First-principles data

Crystal, Symmetry, Functional, Remark, Result
Ac2H4S2Sr, I4/mmm, PBEsol, -, elastic constant C13 36.10 GPa; elastic constant C33 75.60 GPa; elastic constant C44 38.90 GPa; Poisson's ratio (Hill average) 0.233; longitudinal speed of sound in a polycrystal 4.337 km/s; transverse speed of sound in a polycrystal 2.560 km/s
MnRh3Sc2, P-3m1, PBEsol, -, elastic constant C13 111.4 GPa; elastic constant C33 274.1 GPa; elastic constant C44 66.12 GPa; largest spin moment on one atom 3.802 μB; Poisson's ratio (Hill average) 0.313; longitudinal speed of sound in a polycrystal 5.603 km/s
CoNi3Pd4, P3m1, PBEsol, -, elastic constant C13 137.7 GPa; elastic constant C33 345.1 GPa; elastic constant C44 55.17 GPa; largest spin moment on one atom 1.902 μB; Poisson's ratio (Hill average) 0.345; longitudinal speed of sound in a polycrystal 5.348 km/s
RaCa2Sb2, P-3m1, PBEsol, -, elastic constant C13 21.51 GPa; elastic constant C33 43.39 GPa; elastic constant C44 23.99 GPa; Poisson's ratio (Hill average) 0.268; longitudinal speed of sound in a polycrystal 3.420 km/s; transverse speed of sound in a polycrystal 1.926 km/s
ZrTiPt2Si2, R3m, PBEsol, -, elastic constant C13 116.9 GPa; elastic constant C33 281.9 GPa; elastic constant C44 62.14 GPa; Poisson's ratio (Hill average) 0.322; longitudinal speed of sound in a polycrystal 5.374 km/s; transverse speed of sound in a polycrystal 2.753 km/s
Rh2SnTi, I4/mmm, PBEsol, -, elastic constant C13 166.0 GPa; elastic constant C33 312.7 GPa; elastic constant C44 83.45 GPa; Poisson's ratio (Hill average) 0.329; longitudinal speed of sound in a polycrystal 5.560 km/s; transverse speed of sound in a polycrystal 2.807 km/s
CCrN2Ti2, I4mm, PBEsol, not the ground state, elastic constant C13 117.7 GPa; elastic constant C33 623.0 GPa; elastic constant C44 159.3 GPa; largest spin moment on one atom 2.004 μB; Poisson's ratio (Hill average) 0.220
Cd3Mg2S4Te, I-4m2, PBEsol, -, elastic constant C13 47.94 GPa; elastic constant C33 59.39 GPa; elastic constant C44 22.67 GPa; Poisson's ratio (Hill average) 0.364
MgPt2Ta, P4/mmm, PBEsol, -, elastic constant C13 129.2 GPa; elastic constant C33 246.9 GPa; elastic constant C44 118.7 GPa; Poisson's ratio (Hill average) 0.272; longitudinal speed of sound in a polycrystal 4.409 km/s; transverse speed of sound in a polycrystal 2.467 km/s
HfMoPdTi, P4mm, PBEsol, -, elastic constant C13 118.9 GPa; elastic constant C33 275.8 GPa; elastic constant C44 50.75 GPa; Poisson's ratio (Hill average) 0.345; longitudinal speed of sound in a polycrystal 4.846 km/s; transverse speed of sound in a polycrystal 2.356 km/s
LuMgNi9Y, R3m, PBEsol, -, elastic constant C13 98.42 GPa; elastic constant C33 279.7 GPa; elastic constant C44 67.66 GPa; highest zone-centre vibration of the computed cell 335.1 cm⁻¹; largest spin moment on one atom 0.213 μB; energy of mixing from MgY2Ni9 and MgLu2Ni9 in the R3m structure -6.918 meV/atom
AgAuHfZr, P4mm, PBEsol, -, elastic constant C13 112.5 GPa; elastic constant C33 192.6 GPa; elastic constant C44 84.97 GPa; Poisson's ratio (Hill average) 0.308; longitudinal speed of sound in a polycrystal 4.198 km/s; transverse speed of sound in a polycrystal 2.212 km/s